Within r²SCAN, an O atom (bonded to 3 In and 1 Zn; to 2 In and 1 Zn without the defect; 2.51 Å from the defect) at interstitial H (charge -1; as H on metal; nearest metals In at 1.9 Å, In at 2.2 Å, Ga at 2.6 Å, Ga at 2.6 Å and Zn at 2.8 Å) in amorphous InGaZnO4 (remark: such values missed their lab check; a learned potential made the glass; usually not the lowest form at this charge) is found to have a nuclear quadrupole coupling constant C_Q of ¹⁷O of 1.95 MHz and an electric-field-gradient (EFG) asymmetry η of 0.77.